According to r2SCAN + T-matrix and Boltzmann transport, Pt_i in β-N4Si3 [P63/m] (neutral, 1e20 defects/cm³, 300 K, relaxation-time approximation) (remark: this method missed its lab check; may not be converged in the phonon mesh; the change in the bonds probably reaches beyond the atoms calculated; this method makes the pure crystal's conductivity far too high) has a cut-off frequency below which phonon modes account for 50% of the lattice heat conduction of 5.2 THz and a mean free path below which phonons carry 50% of the heat of 150 nm.
At the r2SCAN + T-matrix and Boltzmann transport level, Sc_C in 4H-CSi (4H polytype, hexagonal (h) C site, charge +3, 2 unpaired electrons, Sc relaxed off the site, like an interstitial beside a vacancy, no free-carrier scattering, 1e20 defects/cm³, 300 K, relaxation-time approximation) (remark: this method missed its lab check on dopants that give free carriers; the defect's scattering is probably a little low; leaves out scattering by the defect's spin or reorientation) shows a cut-off frequency below which phonon modes account for 50% of the lattice heat conduction of 2.1 THz and a mean free path below which phonons carry 50% of the heat of 2300 nm.
According to PBEsol (partly with r2SCAN force constants) + T-matrix and Boltzmann transport, Cu_i in diamond cubic Si (neutral, 1 unpaired electron, 1e20 defects/cm³, 300 K, relaxation-time approximation) (remark: the same calculation in r2SCAN missed its lab check; leaves out scattering by the defect's spin or reorientation; sensitive to a small gap between the defect's levels) has a cut-off frequency below which phonon modes account for 50% of the lattice heat conduction of 2.4 THz and a mean free path below which phonons carry 50% of the heat of 250 nm.
According to r2SCAN + T-matrix and Boltzmann transport, Pt on Ga's site in ZnInGaO4 [R3m] (ordered model, neutral, 1 unpaired electron, 1e20 defects/cm³, 300 K, relaxation-time approximation) (remark: this method missed its lab check; leaves out scattering by the defect's spin or reorientation; the real, disordered material conducts heat much less well) has a cut-off frequency below which phonon modes account for 50% of the lattice heat conduction of 1.3 THz and a mean free path below which phonons carry 50% of the heat of 180 nm.
According to r2SCAN + T-matrix and Boltzmann transport, S_Ge in Ge-I (charge +2, no free-carrier scattering, 1e20 defects/cm³, 300 K, relaxation-time approximation) (remark: this method missed its lab check on dopants that give free carriers) has a cut-off frequency below which phonon modes account for 50% of the lattice heat conduction of 1.3 THz and a mean free path below which phonons carry 50% of the heat of 550 nm.
According to PBEsol (partly with r2SCAN force constants) + T-matrix and Boltzmann transport, Cd_Si in zinc-blende GeSi (ordered model, charge -2, no free-carrier scattering, 1e20 defects/cm³, 300 K, relaxation-time approximation) (remark: the same calculation in r2SCAN missed its lab check on dopants that give free carriers; the real, disordered material conducts heat much less well) has a cut-off frequency below which phonon modes account for 50% of the lattice heat conduction of 1.2 THz and a mean free path below which phonons carry 50% of the heat of 360 nm.
At the PBEsol (partly with r2SCAN force constants) + T-matrix and Boltzmann transport level, Fe on Ga's site in β-Ga2O3 [C2/m] (octahedral Ga site, charge +1, 2 unpaired electrons, no free-carrier scattering, 1e20 defects/cm³, 300 K, relaxation-time approximation) (remark: the same calculation in r2SCAN missed its lab check on dopants that give free carriers; the defect's scattering is probably a little low; leaves out scattering by the defect's spin or reorientation; the change in the bonds probably reaches beyond the atoms calculated; sensitive to a small gap between the defect's levels) shows a cut-off frequency below which phonon modes account for 50% of the lattice heat conduction of 2.1 THz and a mean free path below which phonons carry 50% of the heat of 78 nm.
According to r2SCAN + T-matrix and Boltzmann transport, Y_C in diamond (C) (charge +1, no free-carrier scattering, 1e20 defects/cm³, 300 K, relaxation-time approximation) (remark: this method missed its lab check on dopants that give free carriers; rough, as its electronic state depends on the k-points; rough, as a distortion around the defect is nearly unstable; its structure depends on the supercell's size) has a cut-off frequency below which phonon modes account for 50% of the lattice heat conduction of 11 THz and a mean free path below which phonons carry 50% of the heat of 120 nm.
At the r2SCAN + T-matrix and Boltzmann transport level, Cr on Ga's site in zinc-blende GaAs [F-43m] (neutral, 3 unpaired electrons, 1e20 defects/cm³, 300 K, relaxation-time approximation) (remark: this method missed its lab check; leaves out scattering by the defect's spin or reorientation; rough, as its electronic state depends on the k-points) shows a cut-off frequency below which phonon modes account for 50% of the lattice heat conduction of 2.6 THz and a mean free path below which phonons carry 50% of the heat of 43 nm.